Simulation summary

a single Nb adatom on Rh(111)
functional: r2SCAN+rVV10
remark: this method missed its lab check on metal adatoms; the slab's magnetism may be an artefact
E<sub>ads</sub> (vs. isolated atom, negative = bound): -6.825 eV